Calculated properties

HSEsol predicts that Li₅Te₂Cl in Imm2 has a net magnetization of 0.00 μ_B/atom.

r2SCAN gives TlMnCrCl₆ in F4̄3m a net magnetization of 0.89 μ_B/atom.